Calculations on the (V_C–V_C) defect complex in 4H-silicon carbide [P6_3mc] (4H polytype, charge -1, spin 1/2, on the quasi-cubic site of C and the quasi-cubic site of C, about C1 symmetry, nucleus: C with 4 Si at 1.88 to 1.90 Å, 1.88 Å from the atom with the most spin) with DD-PBE0 on HSE06 geometries yield a ¹³C Fermi contact term a of 16.7 MHz, a dipolar part of the ¹³C hyperfine interaction, (A∥ − A_iso)/2 of 3.46 MHz and a site spin magnetisation (Voronoi-cell integration) of 0.039 electrons.